Calculated properties

Compound & Space group & Case & Method & Remark & Result \\
\hline
β-Si3N4(0001) with 6.0 OH and 6.0 NH per nm² & - & band of the symmetric C-H stretch of CH3 bonded to N (6 modes per cell) at the reacting site after the step O-H* + Hf(NMe2)4 → O-Hf(NMe2)3* + HNMe2, 1.5 nm² cell & DFT-PBEsol & such values missed their lab check in r2SCAN+rVV10; the product may have lower forms & harmonic band position averaged over modes with intensities as weights 2876 cm-1 \\
HfSi2 & Cmcm, orthorhombic & free-standing 1.54 nm diameter [001] nanowire, 42 atoms/cell, cell formula Hf14Si28, 300 K, I ∥ wire axis & PBEsol on rescaled r2SCAN geometries & not checked against measurements; partly reconstructed from the ideal cut & ballistic Landauer conductance at μ − E_F = -0.2 eV 9.26 G₀; ballistic Landauer conductance at μ − E_F = -0.1 eV 7.07 G₀; ballistic Landauer conductance at μ − E_F = +0.1 eV 5.25 G₀; ballistic Landauer conductance at μ − E_F = +0.2 eV 6.87 G₀ \\
pyridine adsorbed on GaN(10-10), with one NH2 on each top Ga and one H on each top N & - & intact molecule, surface coverage 1.01 nm^-2 & ωB97M-V//r2SCAN+rVV10 & not checked against measurements & energy of adsorption, negative when adsorption is favorable -0.53 eV \\
S2W & P6_3/mmc, hexagonal & 2H, tensile loading ∥ [10-10], uniaxial stress state & HSE06 on r2SCAN+rVV10 geometries & the same calculation in r2SCAN+rVV10 missed its lab check & theoretical tensile strength evaluated at the r2SCAN+rVV10 peak strain 29.5 GPa \\